Computed values

- Pt4Ag4MgPb3 [Pmm2]: DFT (LDA) mean distance from Mg to its 16 nearest neighbours 3.178 Å
- intermetallic MgHfRe₂Fe₂ [Pm]: DFT (PBEsol) mean distance from Mg to its 16 nearest neighbours 2.961 Å